Simulation summary

Formula & Space group & System & Theory & Remark & ΔE$_f$ [eV] \\
\hline
W$_3$MoSe$_7$Te & Pm, #6 & Te$_{Se}^{0}$ (site 6 of 7), 24-atom cell, from the pure elements & HSE06+D3(BJ) & doubtful: it includes the strain energy of another functional's geometry & 0.59 \\